Computed values

According to DFT-r2SCAN, Ca2Au3Ga4 [Cmce] has an unscreened Drude plasma energy of 4.27 eV, a minimum Drude plasma frequency over polarization directions of 3.68 eV, a lowest plasmon energy ħω_pl of 12.58 eV, a −ε′/ε″ (633 nm) of 0.89, a fraction of incident sunlight absorbed by an opaque specimen of 27 % and a luminous transmittance of a 10 nm thick film of 26 %. According to DFT-r2SCAN, ordered Ta0.0625Nb0.9375 [Cmmm] has an unscreened Drude plasma energy of 7.94 eV, a minimum Drude plasma frequency over polarization directions of 7.49 eV, a lowest plasmon energy ħω_pl of 10.52 eV, a −ε′/ε″ (633 nm) of 0.10, a fraction of incident sunlight absorbed by an opaque specimen of 31 % and a luminous transmittance of a 10 nm thick film of 23 %. According to DFT-r2SCAN, ZrRhCuAl [F-43m] has an unscreened Drude plasma energy of 4.19 eV, a lowest plasmon energy ħω_pl of 15.17 eV, a fraction of incident sunlight absorbed by an opaque specimen of 49 %, a luminous transmittance of a 10 nm thick film of 28 % and a mean imaginary dielectric constant ε₂ due to interband transitions at wavelengths of 800 to 2500 nm of 21. According to DFT-r2SCAN, LaSc2MgAu4 [R-3m] has an unscreened Drude plasma energy of 3.22 eV, a minimum Drude plasma frequency over polarization directions of 3.08 eV, a lowest plasmon energy ħω_pl of 10.42 eV, a −ε′/ε″ (633 nm) of 1.1, a fraction of incident sunlight absorbed by an opaque specimen of 35 % and a luminous transmittance of a 10 nm thick film of 43 %. According to DFT-r2SCAN, Zr10Bi3Sb3 [P-62m] has an unscreened Drude plasma energy of 2.25 eV, a minimum Drude plasma frequency over polarization directions of 1.29 eV, a lowest plasmon energy ħω_pl of 16.91 eV, a −ε′/ε″ (633 nm) of 0.08, a fraction of incident sunlight absorbed by an opaque specimen of 46 % and a luminous transmittance of a 10 nm thick film of 29 %. At the DFT-r2SCAN level, HfTa2Ga [Cmcm] shows an unscreened Drude plasma energy of 4.30 eV, a minimum Drude plasma frequency over polarization directions of 2.83 eV, a lowest plasmon energy ħω_pl of 19.27 eV, a −ε′/ε″ (633 nm) of 0.22, a fraction of incident sunlight absorbed by an opaque specimen of 40 % and a luminous transmittance of a 10 nm thick film of 28 %. According to DFT-r2SCAN, Ta4V2Si5 [Ibam] has an unscreened Drude plasma energy of 2.86 eV, a minimum Drude plasma frequency over polarization directions of 2.20 eV, a lowest plasmon energy ħω_pl of 21.08 eV, a fraction of incident sunlight absorbed by an opaque specimen of 44 %, a luminous transmittance of a 10 nm thick film of 25 % and a bandwidth of hyperbolic dispersion of 0.00 eV. At the DFT-r2SCAN level, γ-Cu3Sn [Fm-3m] shows an unscreened Drude plasma energy of 7.85 eV, a lowest plasmon energy ħω_pl of 13.57 eV, a fraction of incident sunlight absorbed by an opaque specimen of 31 %, a luminous transmittance of a 10 nm thick film of 17 % and a mean imaginary dielectric constant ε₂ due to interband transitions at wavelengths of 800 to 2500 nm of 4.0. According to DFT-r2SCAN, La2NiCu3Ga4 [P-4m2] has an unscreened Drude plasma energy of 4.42 eV, a minimum Drude plasma frequency over polarization directions of 3.61 eV, a lowest plasmon energy ħω_pl of 13.31 eV, a −ε′/ε″ (633 nm) of 0.32, a fraction of incident sunlight absorbed by an opaque specimen of 37 % and a luminous transmittance of a 10 nm thick film of 32 %. At the r2SCAN+U level, LaNiO3 [R-3c] shows an unscreened Drude plasma energy of 2.58 eV, a lowest plasmon energy ħω_pl of 10.79 eV, a fraction of incident sunlight absorbed by an opaque specimen of 70 %, a luminous transmittance of a 10 nm thick film of 74 %, a bandwidth of hyperbolic dispersion of 0.00 eV and a mean imaginary dielectric constant ε₂ due to interband transitions at wavelengths of 800 to 2500 nm of 6.8. According to DFT-r2SCAN, Hf3Pt12Al [P4/mmm] has an unscreened Drude plasma energy of 2.68 eV, a minimum Drude plasma frequency over polarization directions of 2.47 eV, a fraction of incident sunlight absorbed by an opaque specimen of 45 %, a luminous transmittance of a 10 nm thick film of 13 %, a bandwidth of hyperbolic dispersion of 0.00 eV and a mean imaginary dielectric constant ε₂ due to interband transitions at wavelengths of 800 to 2500 nm of 19. According to r2SCAN+rVV10, Ba2Pd4Bi3As [P-4m2] has an unscreened Drude plasma energy of 3.89 eV, a minimum Drude plasma frequency over polarization directions of 1.40 eV, a lowest plasmon energy ħω_pl of 10.79 eV, a −ε′/ε″ (633 nm) of 0.56, a fraction of incident sunlight absorbed by an opaque specimen of 43 % and a luminous transmittance of a 10 nm thick film of 54 %. At the DFT-r2SCAN level, Ba3ScNb2O9 [P-3m1] shows an unscreened Drude plasma energy of 2.75 eV, a minimum Drude plasma frequency over polarization directions of 2.67 eV, a lowest plasmon energy ħω_pl of 1.22 eV, a transparency window width above the plasmon energy of 2.96 eV, a fraction of incident sunlight absorbed by an opaque specimen of 75 % and a luminous transmittance of a 10 nm thick film of 96 %. According to DFT-r2SCAN, RhPtSn [P63/mmc] has an unscreened Drude plasma energy of 4.50 eV, a minimum Drude plasma frequency over polarization directions of 3.05 eV, a lowest plasmon energy ħω_pl of 19.37 eV, a −ε′/ε″ (633 nm) of 0.07, a fraction of incident sunlight absorbed by an opaque specimen of 43 % and a luminous transmittance of a 10 nm thick film of 31 %. According to DFT-r2SCAN, TaNbSi [Fmmm] has an unscreened Drude plasma energy of 3.41 eV, a minimum Drude plasma frequency over polarization directions of 3.00 eV, a lowest plasmon energy ħω_pl of 20.81 eV, a fraction of incident sunlight absorbed by an opaque specimen of 44 %, a luminous transmittance of a 10 nm thick film of 18 % and a bandwidth of hyperbolic dispersion of 0.00 eV. According to DFT-r2SCAN, Hf3Rh2C2 [I4/mmm] has an unscreened Drude plasma energy of 3.53 eV, a minimum Drude plasma frequency over polarization directions of 1.01 eV, a lowest plasmon energy ħω_pl of 16.59 eV, a fraction of incident sunlight absorbed by an opaque specimen of 50 %, a luminous transmittance of a 10 nm thick film of 30 % and a bandwidth of hyperbolic dispersion of 0.31 eV.